## SiC: 4H-SiC with 4 C and 1 H added, structure a3c77c
Our DFT code (PBEsol) results
E − E<sub>start</sub>: 0.53 eV

## Si_(1−x)Ge_x (x = 20%) doped with 10^19.15 cm⁻³ B and grown at 700 °C
VASP (PBEsol with hybrid band edges) results
remark: in holes, at the solubility limit
log10 of the maximum achievable doping in cm⁻³: 18.76

## RbYO<sub>2</sub> in R-3m
r2SCAN+rVV10 results
density: 5.08 g cm⁻³
energy relative to competing phases: -133 meV/atom
cohesion energy: 5.74 eV/atom

## DyIrSn in P-62m
r²SCAN results
remark: 4f moments left out
net spin moment: 0.00 Bohr magnetons per atom

## ZrRuSb in F-43m, (110) face
r2SCAN+rVV10 results
WF: 3.99 eV

## Ni<sub>31</sub>Ge<sub>6</sub>Si<sub>6</sub> in P321
r²SCAN results
volume: 11.0 Å3/atom

## Th<sub>3</sub>In<sub>5</sub>Po<sub>2</sub> in I4/mmm
r²SCAN results
E<sub>form</sub>: -0.66 eV/atom

## GaN: GaN with 1 In, 2 N and 1 Si added, and 2 Ga removed, in charge state +1, structure 42f30b
r²SCAN results
E − E<sub>start</sub>: -0.63 eV

## GdOCl in Pmmn
r2SCAN+rVV10 results
volume: 22.2 Å3/atom

## TiC metal gate on 2 nm of HfO<sub>2</sub> over a 0.7 nm SiO<sub>2</sub> interfacial layer (3 N introduced into the oxygen plane, 4 Al into the contact plane, 2 B into the second plane)
GGA-PBE results
work of separation (WoS): 5.59 J/m2

## MnCu5Be2 in I4/mmm
r²SCAN results
remark: the magnetic order is undecided
largest local moment: 3.94 Bohr magnetons
net magnetization: 0.56 T
modulus of the electron spin polarization P(E<sub>F</sub>): 1 %
ferromagnetic stabilization energy relative to the lowest competing magnetic order: 3.2 meV per magnetic atom

## AgLuS2 in I41md
r²SCAN results
density: 6.85 g cm⁻³
energy relative to competing phases: 22 meV/atom
cohesion energy: 4.77 eV/atom